- a free-standing (0001) film of 6 cation layers cut from hexagonal (P-3m1) La2O3, indexed on a 3.9 × 3.9 × 6.1 Å cell, 2×2 cell, bare, doped with 1 Lu for La per 53 Å² cell, dopants in the second cation layer: r2SCAN+rVV10 (remark: not checked against measurements) mean effective coordination number (ECoN) of Lu 6.7, average bond length around lutetium 2.313 Å, average Bader effective charge of Lu 2.11 e, mean per-bond change in bond vector at large distances from the dopants 0.01 Å